r2SCAN+rVV10 gives the reaction [S]* + Hf(OtBu)4 → OtBu* + [S]Hf(OtBu)3* (Hf(OtBu)4 = tetrakis(tert-butoxo)hafnium) at a full inhibitor layer of butanethiol (bound by BuSH → C4H9* + S* + ½ H2; 2.7 per nm²) on bare W(110) (1.48 nm² cell) a Bader charge of the reacting W atom at the transition state of 0.42 e, a Bader charge of the reacting S atom at the transition state of -1.04 e, a Bader charge of the reacting Hf atom at the transition state of 2.58 e and a Bader charge of the reacting O atom at the transition state of -1.18 e.